DFT results

ωB97M-V/SMD//B3LYP-D4 with no outer waters run on [VOCl2(H2O)3](aq), distorted octahedron, spin multiplicity 2 finished: smallest Wiberg bond order among the V–Cl bonds = 0.52, V–Cl Wiberg bond index (highest value) = 0.53, V–O(oxo) WBI = 2.11, smallest WBI between V and a coordinated water molecule = 0.14, maximum vanadium–water bond order (Wiberg) = 0.32